{"formula": "aqueous cleavage of the Si-C bond of SiF3-CH2Cl (a cluster model of a low-k film, as made or after a plasma) by OH⁻", "case": "microsolvated by 3 extra waters, 1 mol/L etchant, associative route", "xc": "ωB97M-V/SMD//B3LYP-D4", "remark": "this method missed its lab check", "overall free-energy barrier ΔG‡ (25 °C, largest climb from the reactants or any earlier minimum) [kJ mol⁻¹]": 125.4, "per-bond log10 TST rate (rate in s⁻¹) for 1 M etchant at T = 25 °C": -9.2, "log10 k_Eyring (second order, per bond, k in L mol⁻¹ s⁻¹, dilute limit, 25 °C)": 3.1}
{"formula": "aqueous oxidation of the Si-P bond of SiH2(OH)-PH2 (a cluster model of phosphorus-doped silicon) by H2O2 with F⁻", "case": "stepwise oxidation mechanism, with 3 additional explicit waters, etchant as a preformed complex at 1 M", "xc": "PBE0-D3(BJ)/SMD//B3LYP-D4", "remark": "this method missed its lab check", "overall free-energy barrier ΔG‡ (25 °C, largest climb from the reactants or any earlier minimum) [kJ mol⁻¹]": 63.1, "per-bond log10 TST rate (rate in s⁻¹) for 1 M preassociated etchant at T = 25 °C": 1.7}
{"formula": "aqueous cleavage of the Sn-O bond of Sn(OH)3-OSn(OH)2CH3 (a cluster model of a tin-oxo resist) by OH⁻", "case": "hydrolysis reaction, 3 additional explicit waters, etchant concentration 1 mol/L", "xc": "LC-ωPBE-D3(BJ)/SMD//B3LYP-D4", "remark": "this method missed its lab check; the metal has fewer neighbors than in many solids, so may react far more easily than its film; the metal may hold too few waters; ωB97M-V's barriers on metals are below measured ones; forms with a further bridge, which can be much lower, were left out", "overall free-energy barrier ΔG‡ (25 °C, largest climb from the reactants or any earlier minimum) [kJ mol⁻¹]": 36.1, "per-bond log10 TST rate (rate in s⁻¹) for 1 M etchant at T = 25 °C": 6.5}
{"formula": "SiH(GeH3)2-H + CH3CO3H + HF in water, oxidation at the Si-H bond (cluster model of SiGe)", "case": "3 extra explicit H2O, preassociated etchant at 1 mol/L, concerted oxidation", "xc": "PBE0-D3(BJ)/SMD//B3LYP-D4", "remark": "this method missed its lab check", "overall free-energy barrier ΔG‡ (25 °C, largest climb from the reactants or any earlier minimum) [kJ mol⁻¹]": 118.3, "per-bond log10 TST rate (rate in s⁻¹) for 1 M preassociated etchant at T = 25 °C": -7.9}
{"formula": "hydrolytic Ti–N bond scission by H2O in aqueous solution (oxidised titanium nitride surface modelled as a TiF3-NHTi(OH)3 cluster)", "case": "hydrolysis in pure water, 3 additional explicit water molecules", "xc": "ωB97M-V/C-PCM//B3LYP-D4", "remark": "this method missed its lab check; the metal has fewer neighbors than in many solids, so may react far more easily than its film; the metal may hold too few waters; ωB97M-V's barriers on metals are below measured ones; forms with a further bridge, which can be much lower, were left out", "overall free-energy barrier ΔG‡ (25 °C, largest climb from the reactants or any earlier minimum) [kJ mol⁻¹]": 31.2, "log10 of the reaction rate per bond in 1/s from the Eyring equation for pure water at 25 °C": 7.3}
{"formula": "the aqueous oxidation of the Si-Si bond of SiH(OH)2-SiH3 (a cluster model of silicon) by H2SO5", "case": "3 further explicit waters, etchant at 1 mol/L, its parts already together, one-step oxidation", "xc": "PBE0-D3(BJ)/SMD//B3LYP-D4", "remark": "this method missed its lab check", "overall free-energy barrier ΔG‡ (25 °C, largest climb from the reactants or any earlier minimum) [kJ mol⁻¹]": 74.5, "per-bond log10 TST rate (rate in s⁻¹) for 1 M preassociated etchant at T = 25 °C": -0.3}
{"formula": "the aqueous oxidation of the Ge-Ge bond of Ge(OH)3-GeH3 (a cluster model of germanium) by H2O2 with HF", "case": "3 further explicit waters, etchant at 1 mol/L, its parts already together, an alternative to the lowest path found, multistep oxidation", "xc": "ωB97M-V/SMD//B3LYP-D4", "remark": "this method missed its lab check; rough, as a constrained structure stands in for a saddle; ωB97M-V's barriers for Ge and SiGe are far above those from measured etch rates", "overall free-energy barrier ΔG‡ (25 °C, largest climb from the reactants or any earlier minimum) [kJ mol⁻¹]": 130.9}
{"formula": "the aqueous cleavage of the B-O bond of B(OH)2-OSi(OH)3 (a cluster model of borosilicate glass) by HF2⁻", "case": "4 further explicit waters, etchant at 1 mol/L, associative path", "xc": "r²SCAN-D4/SMD//B3LYP-D4", "remark": "this method missed its lab check", "overall free-energy barrier ΔG‡ (25 °C, largest climb from the reactants or any earlier minimum) [kJ mol⁻¹]": 29.9, "per-bond log10 TST rate (rate in s⁻¹) for 1 M etchant at T = 25 °C": 7.6}
{"formula": "Ta-N bond-breaking reaction in wet etching of an oxidized tantalum nitride surface (modeled as the cluster TaO(OH)2-NHTaO(OH)2) by aqueous H3PO4", "case": "3 extra explicit H2O, [etchant] = 1 M, incoming ligand coordinates to the metal first", "xc": "LC-ωPBE-D3(BJ)/SMD//B3LYP-D4", "remark": "this method missed its lab check; another path, with a much lower barrier, may be taken instead; rough, as its top isn't a saddle; the metal has fewer neighbors than in many solids, so may react far more easily than its film; the metal may hold too few waters; ωB97M-V's barriers on metals are below measured ones; forms with a further bridge, which can be much lower, were left out", "overall free-energy barrier ΔG‡ (25 °C, largest climb from the reactants or any earlier minimum) [kJ mol⁻¹]": 49.3, "per-bond log10 TST rate (rate in s⁻¹) for 1 M etchant at T = 25 °C": 4.1}
{"formula": "aqueous GaCl2(H2O)-NH2 + HBr reaction (Ga–N cleavage, GaN cluster model)", "case": "3 additional explicit water molecules, 1 M preassociated etchant, incoming ligand binds to the metal first", "xc": "ωB97M-V/C-PCM//B3LYP-D4", "remark": "this method missed its lab check; the metal has fewer neighbors than in many solids, so may react far more easily than its film; the metal may hold too few waters; ωB97M-V's barriers on metals are below measured ones", "overall free-energy barrier ΔG‡ (25 °C, largest climb from the reactants or any earlier minimum) [kJ mol⁻¹]": 46.9, "per-bond log10 TST rate (rate in s⁻¹) for 1 M preassociated etchant at T = 25 °C": 4.6}
{"formula": "the aqueous cleavage of the Si-O bond of SiF3-OSiH3 (a cluster model of SiO2) by NH2OH (by its O)", "case": "3 further explicit waters, etchant at 1 mol/L, an alternative to the lowest path found, associative path", "xc": "ωB97M-V/SMD//B3LYP-D4", "remark": "this method missed its lab check", "overall free-energy barrier ΔG‡ (25 °C, largest climb from the reactants or any earlier minimum) [kJ mol⁻¹]": 49.0}
{"formula": "aqueous cleavage of the Si-Br bond of Si(SiH3)3-Br (a cluster model of silicon after a halogen's etch) by HO2⁻ (keeping its O-O bond)", "case": "microsolvated by 3 extra waters, 1 mol/L etchant, associative route", "xc": "PBE0-D3(BJ)/SMD//B3LYP-D4", "remark": "this method missed its lab check; rough, as its top isn't a saddle", "overall free-energy barrier ΔG‡ (25 °C, largest climb from the reactants or any earlier minimum) [kJ mol⁻¹]": 25.3, "per-bond log10 TST rate (rate in s⁻¹) for 1 M etchant at T = 25 °C": 8.4}
{"formula": "the aqueous cleavage of the W-O bond of WO2(OH)-OWO2OH (a cluster model of WO3) by acid hydrolysis with H3O⁺", "case": "3 further explicit waters, etchant at 1 mol/L, hydrolysis", "xc": "PBE0-D3(BJ)/SMD//B3LYP-D4", "remark": "this method missed its lab check; the metal has fewer neighbors than in many solids, so may react far more easily than its film; the metal may hold too few waters; ωB97M-V's barriers on metals are below measured ones; forms with a further bridge, which can be much lower, were left out", "overall free-energy barrier ΔG‡ (25 °C, largest climb from the reactants or any earlier minimum) [kJ mol⁻¹]": 37.1, "per-bond log10 TST rate (rate in s⁻¹) for 1 M etchant at T = 25 °C": 6.3}
{"formula": "aqueous SiF3-OSiH3 + H3PO4 reaction (Si–O cleavage, SiO2 cluster model)", "case": "microsolvated by 6 extra waters, 1 mol/L etchant, associative route", "xc": "ωB97M-V/SMD//B3LYP-D4", "remark": "this method missed its lab check", "overall free-energy barrier ΔG‡ (25 °C, largest climb from the reactants or any earlier minimum) [kJ mol⁻¹]": 42.6, "per-bond log10 TST rate (rate in s⁻¹) for 1 M etchant at T = 25 °C": 5.3}
{"formula": "SiON wet-etch step in which H2F3⁻ cleaves the Si-N bond of the model cluster Si(OSiH3)2(NH2)-NHSiH3 in water", "case": "microsolvated by 3 additional waters, etchant at 1 mol L⁻¹, second alternative to the lowest-energy path found, associative mechanism", "xc": "LC-ωPBE-D3(BJ)/SMD//B3LYP-D4", "remark": "this method missed its lab check; ωB97M-V's Si-N barriers are far below those from measured etch rates", "overall free-energy barrier ΔG‡ (25 °C, largest climb from the reactants or any earlier minimum) [kJ mol⁻¹]": 48.1}
{"formula": "aqueous Si(OH)3-OSi(OH)3 + H3PO4 reaction (Si–O cleavage, SiO2 cluster model)", "case": "3 added explicit waters, c(etchant) = 1 mol/L, associative path instead of the lowest path located", "xc": "r²SCAN-D4/SMD//B3LYP-D4", "remark": "this method missed its lab check", "overall free-energy barrier ΔG‡ (25 °C, largest climb from the reactants or any earlier minimum) [kJ mol⁻¹]": 71.7}
{"formula": "Si-O bond breaking by H2PO4⁻ in the water-solvated Si(CH3)(OH)2-OSi(OH)3 cluster model of a low-permittivity organosilicate", "case": "microsolvated by 3 extra waters, 1 mol/L etchant, associative route", "xc": "ωB97M-V/SMD//B3LYP-D4", "remark": "this method missed its lab check", "overall free-energy barrier ΔG‡ (25 °C, largest climb from the reactants or any earlier minimum) [kJ mol⁻¹]": 81.9, "per-bond log10 TST rate (rate in s⁻¹) for 1 M etchant at T = 25 °C": -1.6, "log10 k_Eyring (second order, per bond, k in L mol⁻¹ s⁻¹, dilute limit, 25 °C)": 0.5}
{"formula": "aqueous SiF3-OSiH3 + HF reaction (Si–O cleavage, SiO2 cluster model)", "case": "microsolvated by 6 extra waters, 1 mol/L etchant, associative route", "xc": "r²SCAN-D4/SMD//B3LYP-D4", "remark": "this method missed its lab check; rough, as its top isn't a saddle", "overall free-energy barrier ΔG‡ (25 °C, largest climb from the reactants or any earlier minimum) [kJ mol⁻¹]": 26.3, "per-bond log10 TST rate (rate in s⁻¹) for 1 M etchant at T = 25 °C": 8.2}
{"formula": "Si(SiH3)F2-SiH3 + HO2⁻ reaction in water (Si–Si bond oxidation, silicon cluster model)", "case": "+2 explicit H₂O, c(etchant) = 1 mol/L, stepwise oxidation, alternative to the most favorable path found", "xc": "DLPNO-CCSD(T)/CBS//B3LYP-D4 plus ωB97M-V/SMD solvation", "remark": "this method missed its lab check; rough, as a constrained structure stands in for a saddle", "overall free-energy barrier ΔG‡ (25 °C, largest climb from the reactants or any earlier minimum) [kJ mol⁻¹]": 36.4}
{"formula": "HCl-assisted aqueous H2O2 oxidation of Si-H in the Si(SiH3)(OH)2-H model cluster of silicon", "case": "3 extra explicit water molecules, etchant 1 M with components pre-complexed, non-lowest alternative, concerted one-step oxidation", "xc": "ωB97M-V/SMD//B3LYP-D4", "remark": "this method missed its lab check; probably too high, as this functional overestimates saddles with a long O-O bond", "overall free-energy barrier ΔG‡ (25 °C, largest climb from the reactants or any earlier minimum) [kJ mol⁻¹]": 122.1}
{"formula": "the aqueous cleavage of the Si-O bond of Si(OSiH3)(OH)2-OSiH3 (a cluster model of SiO2) by HF2⁻", "case": "4 further explicit waters, etchant at 1 mol/L, an alternative to the lowest path found, associative path", "xc": "ωB97M-V/SMD//B3LYP-D4", "remark": "this method missed its lab check", "overall free-energy barrier ΔG‡ (25 °C, largest climb from the reactants or any earlier minimum) [kJ mol⁻¹]": 54.5}
{"formula": "aqueous cleavage of the Ge-Ge bond of Ge(OH)2-Ge on an edge of a ten-atom cage cut from germanium and capped with H, as on a (100) face (a cluster model of germanium) by F⁻", "case": "microsolvated by 3 extra waters, 1 mol/L etchant, associative route", "xc": "PBE0-D3(BJ)/SMD//B3LYP-D4", "remark": "this method missed its lab check; ωB97M-V's barriers for Ge and SiGe are far above those from measured etch rates", "overall free-energy barrier ΔG‡ (25 °C, largest climb from the reactants or any earlier minimum) [kJ mol⁻¹]": 117.9, "per-bond log10 TST rate (rate in s⁻¹) for 1 M etchant at T = 25 °C": -7.9}
{"formula": "oxidation of the Ge–Ge bond in the germanium cluster model GeH2(GeH3)–GeH3 by HO2⁻ in aqueous solution", "case": "1 extra explicit H2O, 1 M etchant, one-step oxidation", "xc": "r²SCAN-D4/SMD//B3LYP-D4", "remark": "this method missed its lab check; with so few waters the barrier may be far off; ωB97M-V's barriers for Ge and SiGe are far above those from measured etch rates", "overall free-energy barrier ΔG‡ (25 °C, largest climb from the reactants or any earlier minimum) [kJ mol⁻¹]": 70.7, "per-bond log10 TST rate (rate in s⁻¹) for 1 M etchant at T = 25 °C": 0.4}
{"formula": "wet-etch step in which aqueous OH⁻ breaks the Si-N bond of the SiBN cluster model SiF3-NHBH2", "case": "microsolvated by 3 extra waters, 1 mol/L etchant, associative route", "xc": "r²SCAN-D4/SMD//B3LYP-D4", "remark": "this method missed its lab check; ωB97M-V's Si-N barriers are far below those from measured etch rates", "overall free-energy barrier ΔG‡ (25 °C, largest climb from the reactants or any earlier minimum) [kJ mol⁻¹]": 83.5, "per-bond log10 TST rate (rate in s⁻¹) for 1 M etchant at T = 25 °C": -1.8}
{"formula": "hydrolytic cleavage of the Si–N bond of Si(NH2)2-NH in the cyclic silicon nitride cluster Si(NH2)2NH(SiH2NH)3 by aqueous acid (H3O⁺)", "case": "microsolvated by 3 extra waters, 1 mol/L etchant, associative route", "xc": "ωB97M-V/SMD//B3LYP-D4", "remark": "this method missed its lab check; probably overstates the barrier, as another protonated group would leave first; ωB97M-V's Si-N barriers are far below those from measured etch rates", "Δ‡G at 25 °C (greatest increase from the reactants or any preceding local minimum, counting those off the path) [kJ mol⁻¹]": 69.4, "per-bond log10 TST rate (rate in s⁻¹) for 1 M etchant at T = 25 °C": 0.6}
{"formula": "Si-N bond-breaking reaction in wet etching of silicon nitride (modeled as a Si(NH2)2(OH)-N(SiH3)2 cluster) by aqueous OH⁻ with N(CH3)4⁺", "case": "associative route in 1 M pre-associated etchant with 3 extra explicit solvent waters", "xc": "ωB97M-V/SMD//B3LYP-D4", "remark": "this method missed its lab check; ωB97M-V's Si-N barriers are far below those from measured etch rates", "overall free-energy barrier ΔG‡ (25 °C, largest climb from the reactants or any earlier minimum) [kJ mol⁻¹]": 57.2, "per-bond log10 TST rate (rate in s⁻¹) for 1 M preassociated etchant at T = 25 °C": 2.8}
{"formula": "aqueous GaCl2(H2O)-NHGa(OH)2(H2O) + H3PO4 reaction (Ga–N cleavage, GaN cluster model)", "case": "3 extra explicit H2O, [etchant] = 1 M, incoming ligand coordinates to the metal first", "xc": "ωB97M-V/C-PCM//B3LYP-D4", "remark": "this method missed its lab check; the metal has fewer neighbors than in many solids, so may react far more easily than its film; the metal may hold too few waters; ωB97M-V's barriers on metals are below measured ones; forms with a further bridge, which can be much lower, were left out", "overall free-energy barrier ΔG‡ (25 °C, largest climb from the reactants or any earlier minimum) [kJ mol⁻¹]": 49.6, "per-bond log10 TST rate (rate in s⁻¹) for 1 M etchant at T = 25 °C": 4.1}
{"formula": "the aqueous cleavage of the Sn-O bond of Sn(OH)2F-OSn(OH)3 (a cluster model of SnO2) by HCl", "case": "3 further explicit waters, etchant at 1 mol/L, its parts already together, a path on which the metal first binds the new group", "xc": "ωB97M-V/SMD//B3LYP-D4", "remark": "this method missed its lab check; the metal has fewer neighbors than in many solids, so may react far more easily than its film; the metal may hold too few waters; ωB97M-V's barriers on metals are below measured ones; forms with a further bridge, which can be much lower, were left out", "overall free-energy barrier ΔG‡ (25 °C, largest climb from the reactants or any earlier minimum) [kJ mol⁻¹]": 49.8, "per-bond log10 TST rate (rate in s⁻¹) for 1 M preassociated etchant at T = 25 °C": 4.1}
{"formula": "aqueous Si(OSiH3)F2-OSiH3 + F⁻ reaction (Si–O cleavage, SiO2 cluster model)", "case": "3 added explicit waters, c(etchant) = 1 mol/L, associative path instead of the lowest path located", "xc": "DLPNO-CCSD(T)/CBS//B3LYP-D4 plus ωB97M-V/SMD solvation", "remark": "this method missed its lab check", "overall free-energy barrier ΔG‡ (25 °C, largest climb from the reactants or any earlier minimum) [kJ mol⁻¹]": 73.0}
{"formula": "oxidation by aqueous H2O2 of the Si–Si bond in silicon modeled as a Si(OH)3–SiH(SiH3)2 cluster", "case": "+3 explicit H₂O, c(etchant) = 1 mol/L, stepwise oxidation, alternative to the most favorable path found", "xc": "PBE0-D3(BJ)/SMD//B3LYP-D4", "remark": "this method missed its lab check", "overall free-energy barrier ΔG‡ (25 °C, largest climb from the reactants or any earlier minimum) [kJ mol⁻¹]": 92.4}
{"formula": "the aqueous cleavage of the Si-N bond of Si(NH2)2(OH)-NHSiH3 (a cluster model of silicon nitride) by HF2⁻", "case": "4 further explicit waters, etchant at 1 mol/L, an alternative to the lowest path found, associative path", "xc": "PBE0-D3(BJ)/SMD//B3LYP-D4", "remark": "this method missed its lab check; ωB97M-V's Si-N barriers are far below those from measured etch rates", "overall free-energy barrier ΔG‡ (25 °C, largest climb from the reactants or any earlier minimum) [kJ mol⁻¹]": 84.0}
{"formula": "Si-O bond-breaking step in the aqueous etch of Si(CH3)2(OH)-OSiH3 (low-k organosilicate glass cluster model) by two HF", "case": "3 more explicit waters, c(etchant) = 1 mol/L, etchant preassembled, direct reaction with no adduct, alternative to the lowest route found", "xc": "ωB97M-V/C-PCM//B3LYP-D4", "remark": "this method missed its lab check", "overall free-energy barrier ΔG‡ (25 °C, largest climb from the reactants or any earlier minimum) [kJ mol⁻¹]": 84.8}